Simulation summary

Ti2InN [P63/mmc] by DFT (r2SCAN) → highest mode slope 5.0 cm-1/GPa, highest mode Gruneisen parameter 1.31, least Gruneisen parameter of modes from 50 cm-1 1.0, bulk modulus 151 GPa
Na4Al3Ge3O12I [P-43n], at 300 K by DFT (r2SCAN) → lattice thermal conductivity 2.8 W/(m K), isotopically pure lattice thermal conductivity 2.8 W/(m K), lattice thermal conductivity in 100 nm grains 1.8 W/(m K), lattice thermal diffusivity 1.5 mm²/s, isochoric heat capacity 1.81 MJ/(m³ K), heat capacity weighted anharmonic linewidth percent of frequency 2.6
Ag3NSeO3 [R3c], holes by HSE06 + SOC → Seebeck coefficient at 300 K (doping 1e+18 per cm³) 689 μV/K, Seebeck coefficient at 300 K (doping 1e+19 per cm³) 491 μV/K, Seebeck coefficient at 300 K (doping 1e+20 per cm³) 296 μV/K, Seebeck coefficient at 300 K (doping 1e+21 per cm³) 123 μV/K
half-Heusler LiAlSi by r²SCAN + SOC (remark: The undoped crystal's own electrons and holes change the coefficient by 10 μV/K or more up to 10¹⁹ per cm³ at 600 K and up to 10²⁰ at 900 K, and the second set's often at heavier doping and lower temperature too. Those values hang on the gap, and on giving electrons and holes the same relaxation time. r2SCAN usually makes a gap too narrow. HSE06 gives these bands a gap of 0.47 eV) → undoped carriers of each sign (300 K) 4.8e+16 per cm³, undoped carriers of each sign (600 K) 2.7e+18 per cm³, undoped carriers of each sign (900 K) 1.4e+19 per cm³
Ba2SrO3 [P-3m1], holes by HSE06 + SOC → Seebeck coefficient at 300 K (doping 1e+18 per cm³) 726 μV/K, Seebeck coefficient at 300 K (doping 1e+19 per cm³) 528 μV/K, Seebeck coefficient at 300 K (doping 1e+20 per cm³) 333 μV/K, Seebeck coefficient at 300 K (doping 1e+21 per cm³) 159 μV/K
BaP4Te2 [Pnma] by HSE06 + SOC → undoped conductivity over relaxation time (900 K) 0.00027 ×10¹⁸ per Ω m s
Cd2(SeO3)F2 [Pnma] by DFT (r2SCAN) → mean on site force constant (Cd) 152 N/m, mean on site force constant (Se) 543 N/m, mean on site force constant (O) 221 N/m, mean on site force constant (F) 86 N/m
Cu2HgSnTe4 [I-42m], electrons by HSE06 + SOC → Seebeck coefficient at 300 K (doping 1e+18 per cm³) -324 μV/K, Seebeck coefficient at 300 K (doping 1e+19 per cm³) -151 μV/K, Seebeck coefficient at 300 K (doping 1e+20 per cm³) -45 μV/K